Task: estimate the r2SCAN+rVV10 shifted to the HSE06 gap result for Am1 Br1 Cl1 [No. 62].
Answer: refractive index for 589 nm light polarised parallel to the a-axis 2.28, refractive index n along [010] at λ = 589 nm 2.30 and refractive index for 589 nm light polarised parallel to the c-axis 2.26

Q: What does r2SCAN meta-GGA give for Ag1 Bi2 Pd6 [No. 12]?
A: The interband ε_2 at 0.5 eV is 96, the interband ε_2 at 0.75 eV is 55, the interband ε_2 at 1 eV is 36, the interband ε_2 at 1.25 eV is 27, the interband ε_2 at 1.5 eV is 22 and the interband ε_2 at 2 eV is 18.

Task: estimate the r2SCAN+U result for Nb3 O24 P6 W1 [No. 146].
Answer: nearest-neighbour P–O distance 1.49 Å, nearest-neighbour Nb–O distance 1.94 Å and nearest-neighbour W–O distance 2.09 Å

Q: What does r2SCAN + spin-orbit coupling give for Al1 Fe1 Ta4 [No. 124]?
A: The local orbital moment on Fe for spin quantisation along the c axis is 0.081 μB and the m_orb(Fe) for M ∥ a is 0.031 μB.

Task: estimate the r2SCAN meta-GGA result for Ir4 Mo1 Rh1 [No. 65].
Answer: electronic density of states N(E_F) with SO coupling 0.67 per eV per atom

As measured, Ag (Fm-3m) has a bulk modulus of 100.7 GPa (300 K).
Q: What does r2SCAN meta-GGA give for Ag [R-3m]?
A: The K_0 is 104 GPa.

Q: What does r2SCAN meta-GGA give for CaCO3-IIIb [P-1]?
A: The nearest-neighbour C–O distance is 1.26 Å and the nearest-neighbour Ca–O distance is 2.29 Å.

Q: What does r2SCAN meta-GGA give for F1 Fe1 K2 S2 [No. 164]?
A: The electron effective mass for density of states calculations is 9.3 m0, the 300 K effective density of conduction-band states N_C is 7.1e+20 cm^-3, the separation between the lowest conduction band and the next one of the same spin is 0.00 eV, the effective mass of a hole (m*_h) is 2.8 m0, the DOS effective mass m*_DOS (holes) is 6.5 m0 and the effective density of states for holes at T = 300 K is 4.1e+20 cm^-3.

Q: What does r2SCAN meta-GGA give for Co2 Mg2 Y7 [No. 44]?
A: The V/N is 27.4 A^3/atom.

Q: What does r2SCAN+rVV10 give for Cl5 P1 Sr4 [No. 71]?
A: The nearest-neighbour Sr–Cl distance is 2.90 Å and the nearest-neighbour Sr–P distance is 2.97 Å.

Task: estimate the r2SCAN meta-GGA result for Fe4 Mn1 V1 [No. 13].
Answer: V 3d orbital occupancy per atom 3.9, normalized first moment of the occupied V 3d projected density of states about E_F -2.31 eV, Mn 3d orbital occupancy per atom 5.8, normalized first moment of the occupied Mn 3d projected density of states about E_F -2.06 eV, Fe 3d orbital occupancy per atom 6.8 and normalized first moment of the occupied Fe 3d projected density of states about E_F -2.36 eV

Q: What does r2SCAN+rVV10 give for Co(IO3)2·4H2O [No. 14]?
A: The electron effective mass for density of states calculations is 15 m0, the 300 K effective density of conduction-band states N_C is 1.5e+21 cm^-3, the separation between the lowest conduction band and the next one of the same spin is 0.00 eV, the energy separation to the opposite-spin conduction band minimum is 0.50 eV, the effective mass of a hole (m*_h) is 42 m0 and the DOS effective mass m*_DOS (holes) is 18 m0.